Simulation summary

monoclinic Ga2 Mn1 Mo1 O6 [C2/c] by r2SCAN+U => mean on-site force constant Φii of Mn 138 N/m, mean on-site force constant Φii of Ga 348 N/m, mean on-site force constant Φii of Mo 434 N/m, mean on-site force constant Φii of O 227 N/m
monoclinic K1 O2 Rb1 Tl2 [Cm] by r2SCAN => mean on-site force constant Φii of Rb 43 N/m, mean on-site force constant Φii of K 36 N/m, mean on-site force constant Φii of Tl 96 N/m, mean on-site force constant Φii of O 78 N/m
KMgTiCl6 [C2/c] by r2SCAN+U+rVV10 => mean on-site force constant Φii of K 34 N/m, mean on-site force constant Φii of Mg 93 N/m, mean on-site force constant Φii of Ti 181 N/m, mean on-site force constant Φii of Cl 73 N/m
orthorhombic Ag2 Cd1 S2 Se2 Sn1 [Fmm2] by r2SCAN+rVV10 => mean on-site force constant Φii of Ag 51 N/m, mean on-site force constant Φii of Cd 85 N/m, mean on-site force constant Φii of Sn 199 N/m, mean on-site force constant Φii of Se 118 N/m, mean on-site force constant Φii of S 126 N/m
β-vanadium(IV) oxide sulfate by r2SCAN+U => mean on-site force constant Φii of V 477 N/m, mean on-site force constant Φii of S 1214 N/m, mean on-site force constant Φii of O 362 N/m
trigonal As1 Ge1 Te3 [P-31m] by r2SCAN+rVV10 => mean on-site force constant Φii of Ge 181 N/m, mean on-site force constant Φii of As 59 N/m, mean on-site force constant Φii of Te 81 N/m
monoclinic Ag2 S3 Se1 [Cc] by r2SCAN => mean on-site force constant Φii of Ag 41 N/m, mean on-site force constant Φii of Se 191 N/m, mean on-site force constant Φii of S 109 N/m
Ca2MnAlSe5 [Cmc21] by r2SCAN => mean on-site force constant Φii of Ca 60 N/m, mean on-site force constant Φii of Mn 93 N/m, mean on-site force constant Φii of Al 169 N/m, mean on-site force constant Φii of Se 95 N/m
orthorhombic Ge2 S3 [Pnma] by r2SCAN+rVV10 => mean on-site force constant Φii of Ge 136 N/m, mean on-site force constant Φii of S 129 N/m
beta-MnTe2O5 by r2SCAN+U => mean on-site force constant Φii of Mn 135 N/m, mean on-site force constant Φii of Te 446 N/m, mean on-site force constant Φii of O 192 N/m
triclinic copper(II) molybdate [P-1] by r2SCAN => mean on-site force constant Φii of Cu 202 N/m, mean on-site force constant Φii of Mo 755 N/m, mean on-site force constant Φii of O 251 N/m
tetragonal B2 Nb2 Ru1 [P4/mnc] by r2SCAN => mean on-site force constant Φii of Nb 246 N/m, mean on-site force constant Φii of Ru 221 N/m, mean on-site force constant Φii of B 181 N/m
monoclinic Ba2 Cu5 La1 S6 [C2/m] by r2SCAN => mean on-site force constant Φii of Ba 65 N/m, mean on-site force constant Φii of La 141 N/m, mean on-site force constant Φii of Cu 66 N/m, mean on-site force constant Φii of S 106 N/m
monoclinic Ca2 O6 Rh1 Sn1 [P2_1/c] by r2SCAN => mean on-site force constant Φii of Ca 125 N/m, mean on-site force constant Φii of Rh 513 N/m, mean on-site force constant Φii of Sn 378 N/m, mean on-site force constant Φii of O 183 N/m
monoclinic Al1 Cl4 [C2/m] by r2SCAN+rVV10 => mean on-site force constant Φii of Al 175 N/m, mean on-site force constant Φii of Cl 108 N/m
monoclinic As2 Au2 K3 Rb1 [Pm] by r2SCAN+rVV10 => mean on-site force constant Φii of Rb 34 N/m, mean on-site force constant Φii of K 27 N/m, mean on-site force constant Φii of Au 86 N/m, mean on-site force constant Φii of As 103 N/m